Computed values

crystal & space group & system & experiment & theory & remark & calculated band-gap energy [eV] \\
\hline
zirconium molybdate & P$\bar{3}$m1 & - & - & DFT-HSE06 & - & 4.62 \\
HfCu2Si2 & Immm & - & - & DFT-r2SCAN & - & 0.00 \\
Y2Te2S & Immm & - & - & r²SCAN+rVV10 & - & 0.30 \\
BiHoO$_3$ & R3c & - & - & DFT-r2SCAN & 4f levels left out & 3.55 \\
As$_2$CsPt$_2$ & I4/mmm & - & - & r²SCAN+rVV10 & - & 0.00 \\
AlLi$_3$Te$_3$ & Pm & - & - & DFT-r2SCAN & - & 2.38 \\
Ac2ZnGeO6 & Fm-3m & - & - & DFT-HSE06 & - & 4.64 \\
Sr(NH2)2 & I41/amd & - & - & DFT-r2SCAN & - & 2.79 \\
Cd2Al2S5 & P-4 & - & - & DFT-HSE06 & - & 3.36 \\
BaBiCs & P4/nmm & - & - & r²SCAN+rVV10 & - & 1.01 \\
LiMo$_2$Ni$_7$ & C2/m & - & - & DFT-r2SCAN & - & 0.00 \\
AcCsO$_2$ & P$\bar{3}$m1 & - & - & r²SCAN+rVV10 & - & 1.81 \\
wurtzite silicon carbide & - & - & band gap 3.3 eV (2H, 298 K, indirect, approximate) & DFT-HSE06 & - & 3.16 \\
Li4BrCl3 & Pm-3m & - & - & DD-RSH-CAM with spin-orbit coupling & - & 8.99 \\
BrCuSe$_3$ & Pmna & - & BrCuSe3 (phase not stated): optical gap 2.0 eV (single crystal, 298 K, approximate value, spectral reflectance) & HSE06+D3 & - & 1.87 \\
beryllium molybdate & I$\bar{4}$ & - & - & DD-r²SCANH with spin-orbit coupling & - & 7.89 \\
KS$_4$SiY & P2$_1$ & - & - & DFT-HSE06 & - & 3.87 \\
Na3Al2(PO4)3 & C2/c & start: r²SCAN & - & GW (G0W0 from r²SCAN) & - & 8.94 \\
HfNbSe & P4/nmm & - & - & DFT-HSE06 & - & 0.00 \\
AsO$_4$Rh & I4$_1$md & - & - & DFT-HSE06 & - & 1.50 \\
N$_4$Si$_2$Zr & P$\bar{3}$m1 & - & - & r²SCAN+rVV10 & - & 1.30 \\
Ba2IrGa & Pnma & - & - & DFT-r2SCAN & - & 0.00 \\
scheelite-type zirconium germanate & - & - & - & DD-r²SCANH with spin-orbit coupling & - & 6.68 \\
AlCOSc & P3m1 & - & - & DFT-HSE06 & - & 2.08 \\